DFT results

According to rev-vdW-DF2, monoclinic ordered Sn₀.₅Ge₀.₅Se₀.₂₅Te₀.₇₅ (space group Pm) has a theoretical direct band gap of 0.434 eV.